DFT results

Formula & System & Functional & Remark & Result \\
\hline
extra Zn atom in low-density amorphous SiO₂ & mean over cells' lowest sites & r²SCAN & not checked against measurements; the glass is a bond-switching model & (2+/0) CTL above the VBM 2.29 eV \\
substrate-free Hf₀.₅Zr₀.₅O₂ film 8 cation layers thick, cut parallel to the (1̄01) plane of the monoclinic P21/c crystal & Hf and Zr in alternate planes, at +3% biaxial strain, bare & one-shot HSE06 on r2SCAN+rVV10 orbitals and geometries & not checked against measurements & surface energy γ (mean of both faces, relative to the equally strained crystal) 1.26 J m⁻²; total energy referenced to the zero-strain bulk monoclinic phase (space group P21/c) 446.9 meV per cation; excess energy of the equally strained parent bulk over the zero-strain bulk monoclinic polymorph (P21/c) 82.6 meV per cation \\
two H at a single O vacancy site in amorphous In Ga oxide with In and Ga in the atomic ratio 3:1 & mean over sites & DD-PBE0 + transition-state theory with r2SCAN prefactors & a learned potential made the glass; not checked against measurements; in r2SCAN it would probably ionise first at some sites; a larger cell would probably lower r2SCAN's barrier at most sites & log10 of the lowest-barrier hop rate per second, two H on metals → one H on metal + hydroxyl, charge 0, 100 °C -1.4; log10 of the lowest-barrier hop rate per second, two H on metals → one H on metal + hydroxyl, charge 0, 250 °C 2.8; log10 of the lowest-barrier hop rate per second, two H on metals → one H on metal + hydroxyl, charge 0, 400 °C 5.2 \\
vacancy-compensated Zn-doped wurtzite GaN (Zn on 6.25% of cation sites, vacancies on 2.08% of N sites) & stress-free, one quasi-random Ga45Zn3N47 cell & r²SCAN & not checked against measurements & unit-cell parameter a 3.197 Å; lattice constant c 5.199 Å \\
gas-phase reaction e + HfBr₄ → HfBr₃ + Br⁺ + 2e & - & r2SCAN-D4//ωB97X-D3(BJ) & not checked against measurements & thermodynamic threshold (T = 0 K) 16.38 eV \\
dissociation of gas-phase MoO₂Cl₂(OH₂)⁺ into MoOCl₂(OH₂)⁺ and O & - & ωB97M-V//ωB97X-D3(BJ) & not checked against measurements & reaction energy for dissociation at 0 K 2.98 eV \\
isolated Se⁰–Ir⁰ atom pair & lowest electronic state found, spin-unrestricted & scalar-relativistic r2SCAN & - & 2M_S at R = 0.8 Å 1; 2M_S at R = 0.9 Å 1; 2M_S at R = 1 Å 3; 2M_S at R = 1.1 Å 3; 2M_S at R = 1.2 Å 1; 2M_S at R = 1.3 Å 1 \\
3C polytype of SiC (F-43m) with nitrogen substituting for 3.7% of the carbon at a dopant density of 1.8×10²¹ cm⁻³ & periodic array of neutral dopants, at the undoped r2SCAN lattice, no spin-orbit coupling & r²SCAN & not checked against measurements & number of conduction-band electrons per donor 1 \\